Calculated properties

Q: What does PET-MAD-S 1.6 (machine-learned potential) give for trigonal Sc3Y2GaN6 (P3m1, #156)?
A: The formation energy per atom is -1.7 eV/atom.

Task: estimate the r2SCAN result for tetragonal Ca2SeH2 (I4/mmm, #139) (at the lattice parameters of Sr2SeH2) (remark: without LO-TO splitting).
Answer: ω_max(Γ) 899 cm^-1

Q: What does MACE-MPA-0+D3(BJ) (machine-learned potential) give for tetragonal AcZn2VN4 (I-42m, #121) (uniaxial strain ε = +1% along [001])?
A: The σ (uniaxial, tension positive) is 0.922 GPa.

Task: estimate the PBEsol result for trigonal YAgTe2 (P3m1, #156).
Answer: formation energy per atom -0.9 eV/atom